First-principles data

## zinc-blende gallium monoarsenide (space group F-43m), Se<sub>As</sub>-Mg<sub>Ga</sub> complex, charge state 0
r²SCAN results
remark: such values missed their lab check; one k-point can split like atoms by about 0.3 eV
initial-state As 3d binding-energy shift from the perfect crystal (mean over 3 atoms 3.2 Å from the defect's centre): -0.52 eV
initial-state As 3d binding-energy shift from the perfect crystal (mean over 5 atoms 4.2 Å from the defect's centre): 0.08 eV
initial-state As 3d binding-energy shift from the perfect crystal (mean over 3 atoms 5.0 Å from the defect's centre): 0.10 eV